DFT results

tetragonal AlGaAs2(112) [zincblende (110)] covered by cubic Ge(110), lattice match 2 by r²SCAN+rVV10 with dielectric-dependent hybrid r²SCAN band edges (remark: not checked against measurements) → Ev(Ge) - Ev(AlGaAs2) 0.98 eV, Ec(Ge) - Ec(AlGaAs2) -0.26 eV
F-43m ZnSe(100) on I-42d SiO2(110) by r²SCAN+rVV10 → minimum atom–atom distance between film and substrate 1.84 Å
interfacial Ga_In in TiN(001)/InP(001), 1.43×10¹⁴ atoms/cm² by HSE06 (remark: an idealized interface; the same calculation in r2SCAN failed its lab check on Si and Ge) → dopant energy on the In sublattice deep inside InP, relative to the primary interface site 0.20 eV, relative energy E_rel at the indium site in the 4th atomic plane of InP (main interface site as reference) 0.00 eV
F-43m AgI(110) on F-43m CdTe(110) by HSE06 (remark: not checked against measurements) → Ev(AgI) - Ev(CdTe) -0.31 eV, Ec(AgI) - Ec(CdTe) 0.66 eV
PdGe on top of AlGaSb2(001) by r2SCAN → interface energy 0.42 J/m2
crystalline Nb3Os deposited on Al2O3 by r2SCAN (remark: a learned potential made the glass; this method failed its lab check) → effective work function (EWF) 3.740 eV
hexagonal TaSi2(0001) on cubic GeTe(111) by r²SCAN+rVV10 → minimum atom–atom distance between film and substrate 2.38 Å, interface dipole potential -0.06 eV
Y2In on top of AlGaAs2(110) by r²SCAN with HSE06 band edges (remark: this method failed its lab check) → electron injection barrier 0.55 eV, hole injection barrier 1.19 eV
crystalline Ir3Zr on amorphous ZrO2 with 7 O/nm² between them by r²SCAN with HSE06 band edges (remark: a learned potential made the glass; doubtful) → hole injection barrier 3.066 eV
tetragonal Ni3P(110) on tetragonal ThOS(001) by r²SCAN+rVV10 → minimum atom–atom distance between film and substrate 2.14 Å, interface dipole potential -0.04 eV
I4/mmm MoSi2(101) on I-4 BPO4(100) by r²SCAN+rVV10 (remark: this method failed a lab check: work of separation) → ideal work of separation 0.20 J/m2
cubic AlP(110) on cubic Ba2MgWO6(110) by r²SCAN+rVV10 → ideal work of separation 1.05 J/m2, minimum atom–atom distance between film and substrate 1.79 Å, interface dipole potential 1.70 eV
cubic YB12(110) on trigonal Te(10-10) by r²SCAN+rVV10 (remark: this method failed a lab check: work of separation) → ideal work of separation 1.48 J/m2
C49-TiSi2 on top of GaN(10-10) by r²SCAN with HSE06 band edges (remark: this method failed its lab check) → electron injection barrier 0.57 eV, hole injection barrier 2.58 eV
Mo3Ga on top of Si(110) by r2SCAN → interface energy 1.04 J/m2
cubic ZrRu(110) contact on tetragonal AlInP2(112) [zincblende (110)] by r²SCAN+rVV10 with HSE06 band edges (remark: this method failed a lab check: a barrier's change between two metals on one substrate) → electron injection barrier 0.76 eV, hole injection barrier 1.43 eV
film of Mo(110) on N-terminated MoN(11−20) (δ-MoN type) by r²SCAN+rVV10 → ideal work of separation 3.59 J/m2, min(W_sep, 2γ_metal) 3.59 J/m2, angle of contact 86 °, separation between the metal and substrate slabs 1.15 Å
trigonal MgO2H2(0001) on hexagonal MoTe2(0001) by r²SCAN+rVV10 → ideal work of separation 0.27 J/m2, minimum atom–atom distance between film and substrate 2.66 Å, interface dipole potential -0.23 eV
TlZr deposited on HfO2 by r²SCAN with HSE06 band edges (remark: a learned potential made the glass; doubtful) → hole injection barrier 4.142 eV
PdSn4 on top of AlGaN2(0001) by r²SCAN with HSE06 band edges (remark: this method failed its lab check) → electron injection barrier 1.61 eV, hole injection barrier 2.57 eV
cubic Ge(110) covered by cubic ZnSe(110) by HSE06 → Ev(ZnSe) - Ev(Ge) -1.55 eV [measured: the interface of Ge with ZnSe: valence band offset = 1.52 eV (Ge's edge is the higher)]
PtTe2–ML MoS2 interface by r²SCAN+rVV10 → work of adhesion W_adh for rigid separation 0.286 J/m2, sheet-to-surface distance 3.453 Å, work function Φ of the contact 4.391 eV, vacuum-level shift ΔE_vac upon sheet adsorption 0.190 eV
ZrCu5 on top of diamond(111) by r2SCAN → interface energy 2.93 J/m2
Pbcn Mo2C(101) on C2/c Y2SiO5(10-1) by r²SCAN+rVV10 with HSE06 band edges (remark: this method failed a lab check: a barrier's change between two metals on one substrate) → electron injection barrier 1.78 eV, hole injection barrier 4.78 eV
D88 Ti5Si3(0001) on cubic CeO2(111) by r²SCAN+rVV10 (remark: this method failed a lab check: work of separation) → ideal work of separation 2.60 J/m2
P63/mmc Tl(10-11) on P213 OsSi(100) by r²SCAN+rVV10 (remark: this method failed a lab check: work of separation) → ideal work of separation 1.92 J/m2
crystalline MoTiC2 deposited on HfO2, interfacial oxygen 2 nm⁻² by r²SCAN with HSE06 band edges (remark: a learned potential made the glass; doubtful) → hole injection barrier 2.874 eV
hexagonal CdS(10-10) on orthorhombic BaZnOS(110) by r²SCAN+rVV10 → ideal work of separation 0.93 J/m2, minimum atom–atom distance between film and substrate 2.27 Å, interface dipole potential 0.71 eV
TiSi on Si(001), with segregated Zr by r2SCAN → interface energy 1.18 J/m2
VZn3 on top of 3C-SiC(001) by r²SCAN with HSE06 band edges (remark: this method failed its lab check) → electron injection barrier 0.37 eV, hole injection barrier 1.86 eV
monolayer α-In2Se3 (octahedral In down) on Cr(110) by r²SCAN+rVV10 (remark: the sheet didn't stay whole) → work of adhesion W_adh for rigid separation 5.863 J/m2, sheet-to-surface distance 1.848 Å, work function Φ of the contact 5.013 eV, vacuum-level shift ΔE_vac upon sheet adsorption -0.367 eV
In0.875Al0.125As0.0625P0.9375/In0.625Al0.375As0.625P0.375 on InP(001) by HSE06+SOC → Ec(In0.625Al0.375As0.625P0.375) - Ec(In0.875Al0.125As0.0625P0.9375) 0.077 eV, Ev(In0.875Al0.125As0.0625P0.9375) - Ev(In0.625Al0.375As0.625P0.375) -0.120 eV, computed bandgap of In0.875Al0.125As0.0625P0.9375 1.514 eV, computed bandgap of In0.625Al0.375As0.625P0.375 1.472 eV